Simulation summary

Calculations on Bi substituting for Si in Ti2SiN in P63/mmc (1 in 8) with HSE06 yield an energy of substitution of 2.57 eV. Calculations on the (110) surface of InGaSb2 in Pmc21 (15.4 Å film) with r²SCAN yield a surface formation energy of 0.44 J/m^2.